bare Cu(111), surface Cu atom (bonded to H and 9 Cu, and to C of the adsorbate; 0.4 Å above the adsorbate-free surface's top heavy atom) beside the adsorbed product of the step C5H5* → C5H4* + H* (earlier: Cp is adsorbed alone), coverage 1.14 per nm² by PBEsol ΔSCF on r2SCAN+rVV10 geometries (remark: its lab check passed, but had no case like this; the product may have lower forms) -> binding energy of the Cu 2p3/2 photoemission line (zero at the Fermi level, calibrated using one measured line) 932.63 eV, XPS chemical shift of Cu 2p3/2 from the substrate component -0.18 eV